First-principles data

At the HSE level, the Al_i defect in zinc blende BP (space group F-43m) (charge +2, 1 unpaired electron) (remark: from a small supercell, whose images affect the defect strongly) shows a distance from Al to B (the 4 nearest B) of 2.04 Å and a distance from Al to P (the 6 nearest P) of 2.38 Å.